First-principles data

3C-SiC (space group F-43m), B on C's site next to B on Si's site, 3C polytype, charge -1, spin 1/2, about C3v symmetry, nucleus: Si with 3 C at 1.89 to 1.92 Å and 1 B at 1.93 Å, 1.93 Å from the atom with the most spin, mean of 3 alike; hybrid DFT (HSE06) (remark: the isotropic part lacks core polarization); ²⁹Si A-tensor principal component of least magnitude: 8.48 MHz; ²⁹Si principal hyperfine coupling constant (intermediate in magnitude): 12.2 MHz; ²⁹Si A-tensor eigenvalue of greatest magnitude: 13.9 MHz
c-Si, Cr interstitial paired with a substitutional In atom, charge 0, spin 5/2, about C3v symmetry, nucleus: Si with 4 Si at 2.35 to 2.36 Å, 4.5 Å from the atom with the most spin, mean of 3 alike; hybrid DFT (HSE06) (remark: the isotropic part lacks core polarization); ²⁹Si A-tensor principal component of least magnitude: -2.16 MHz; ²⁹Si principal hyperfine coupling constant (intermediate in magnitude): -2.28 MHz; ²⁹Si A-tensor eigenvalue of greatest magnitude: -2.76 MHz
ZrSiO4 (space group I41/amd, no. 141), Al on the Si site, charge +1, spin 1, about C2 symmetry, nucleus: Si with 4 O at 1.62 to 1.63 Å, 3.28 Å from the atom with the most spin, mean of 2 alike; hybrid DFT (HSE06) (remark: a lower, rearranged state exists; the isotropic part lacks core polarization); ²⁹Si A-tensor principal component of least magnitude: 1.32 MHz; ²⁹Si principal hyperfine coupling constant (intermediate in magnitude): 1.86 MHz; ²⁹Si A-tensor eigenvalue of greatest magnitude: 2.05 MHz